Calculations on the zirconium vanadium iodide ZrVI6 in P-31m, no. 162 (at 4 GPa) with r²SCAN+D3(BJ) (remark: not the ground state) yield a net spin moment of 0.4 μ_B/atom.

Calculations on CuNiCo4 in F-43m with PBEsol+SOC yield a net spin moment of 1.3 μ_B/atom.

With GGA-PBEsol, we obtain for CrIr3 intermetallic in R-3m, no. 166 (remark: doubtful: two programs disagree under PBEsol) a net spin moment of 0.3 μ_B/atom.

With r²SCAN+SOC, we obtain for the lithium titanium telluride LiTiTe2 in P-3m1, no. 164 a net spin moment of 0.3 μ_B/atom.